DFT results

crystal; symmetry; functional; result
MnS6Br2; C2/m; r²SCAN+rVV10; "hole effective mass perpendicular to the ab plane 2.0 m_0; m_h* (∥ b) 4.8 m_0; a-axis hole mass m_h,a 8.2 m_0"
strontium selenite; Pnma; r2SCAN meta-GGA; "m*_h,∥c 1.2 m_0; m_h* (∥ b) 3.6 m_0"
Ba4Ga2Te2S5; P4/mbm; r²SCAN+rVV10; "valence-band hole effective mass within the ab plane 0.62 m_0; m*_h,∥c 1.9 m_0"
RbKSn2Br6; R3; r²SCAN+rVV10; "valence-band hole effective mass within the ab plane 0.52 m_0; m*_h,∥c 0.72 m_0"
C28H26N2O4Ti; C2; r²SCAN+rVV10; "effective mass of holes at 15° to the a-axis 3.0 m_0; m_h* (∥ b) 9.8 m_0; hole effective mass at 15 degrees from the direction perpendicular to the ab plane 27 m_0"
GaAsO3; Cm; r2SCAN meta-GGA; "m_h* at 18° from [101] 1.5 m_0; m_h* (∥ b) 1.5 m_0; m_h* at 5° from [10−1] 3.4 m_0"
Rb3Sc3HfSe8; R-3m; r²SCAN+rVV10; "valence-band hole effective mass within the ab plane 0.39 m_0; m*_h,∥c 10 m_0"
Sr3Ga3Ge2TaO14; P321; r2SCAN meta-GGA; "valence-band hole effective mass within the ab plane 18 m_0; m*_h,∥c 2.1 m_0"
Li3V2(HPO4)2(PO4)2; P1; r²SCAN+U; "m_h* (4° from a*) 7.6 m_0; m_h* (9° from b) 20 m_0"
Li2LaTbO2Se2; P4mm; r2SCAN meta-GGA; "valence-band hole effective mass within the ab plane 0.63 m_0; m*_h,∥c 1.6 m_0"
Na2Rh2ZrO6; C2/m; r2SCAN meta-GGA; "m_h* (6° from a*) 5.0 m_0; m_h* (∥ b) 7.4 m_0; effective mass of holes at 6° to the c-axis 8.8 m_0"
BaSrZn2F8; I-4; r2SCAN meta-GGA; "valence-band hole effective mass within the ab plane 7.7 m_0; m*_h,∥c 4.0 m_0"
C12H11N3O; P21; r²SCAN+rVV10; "effective mass of holes at 13° to the a-axis 2.7 m_0; hole effective mass at 13 degrees from the direction perpendicular to the ab plane 6.1 m_0; m_h* (∥ b) 7.5 m_0"
Sr2As2O7; C2/m; r2SCAN meta-GGA; "m_h* (∥ b) 2.5 m_0; hole effective mass perpendicular to the ab plane 3.5 m_0; a-axis hole mass m_h,a 10 m_0"
C11H16Cu3N6OS3; P-1; r²SCAN+rVV10; m*_h,∥c 0.97 m_0
MgRuF6; R-3; r2SCAN meta-GGA; m*_h,∥c 21 m_0